Simulation summary

We ran a collision-limit estimate on CCSD(T)//PBE0-D3(BJ) on the gas-phase reaction Ir(Me-amd)(CO)2 → Ir(CO)2 + Me-amd (Me-amd: N,N'-dimethylacetamidinato) (remark: not checked against measurements; spin-orbit coupling is treated only roughly; the program warned about an electronic state) and found that its upper-bound log10 k(p→∞) at 200 °C, with k in s⁻¹ is -27.6, its upper-bound log10 k(p→∞) at 300 °C, with k in s⁻¹ is -19.4 and its upper-bound log10 k(p→∞) at 400 °C, with k in s⁻¹ is -13.6.

We ran rev-vdW-DF2 on Ni(CH2CHCH2)2 adsorbed on the Al-terminated Ni2Al3(10-11) surface (remark: some starts fell apart, so it may be short-lived) and found that its ΔZPE_ads is -0.04 eV, its sum of net atomic Bader charges over the adsorbate is -2.80 e, its change in work function due to adsorption of one adsorbate per 1.21 nm² is -0.14 eV and its highest harmonic vibrational frequency of the adsorbate is 3125 1/cm.